First-principles data

r2SCAN gives AgBa2CuF12 (C2/m) an Ag–neighbour distance averaged over the 6 closest atoms of 1.963 Å and a Cu–neighbour distance averaged over the 6 closest atoms of 1.854 Å.